the reaction Rh(CH2CHCH2)(CO)2* → Rh(CO)2* + CH2CHCH2* on Rh(111) precovered with 6.0 NH per nm², 1.01 nm² cell by harmonic transition-state theory on r2SCAN+rVV10//rev-vdW-DF2 (remark: the same calculation in rev-vdW-DF2 missed its lab check on clean surfaces' barriers; the layer rearranges into a higher form than its reference, and a lower one may exist; the barrier may be too high, as the path starts above the reactants' lowest state; DFT didn't follow the whole path; the slab's lower magnetic state isn't used; may be too fast, as any rise to the separated fragments isn't counted) -> log10 of the forward rate constant in s⁻¹ (200 °C) -0.6, log10 of the forward rate constant in s⁻¹ (300 °C) 1.7, log10 of the forward rate constant in s⁻¹ (400 °C) 3.2